First-principles data

Compound & Space group & Theory & Enthalpy of formation [eV atom⁻¹] \\
\hline
Mn$_2$Rh$_2$S$_5$ & P3m1, No. 156 & r2SCAN+rVV10 & -0.8 \\
MgCo$_2$MnO$_4$ & Pm, No. 6 & r2SCAN+U & -1.8 \\
Y$_3$MgSn$_2$ & P2$_1$/m, No. 11 & r2SCAN & -0.7 \\
RuWO$_4$ & P-42$_1$m, No. 113 & r2SCAN+rVV10 & -1.8 \\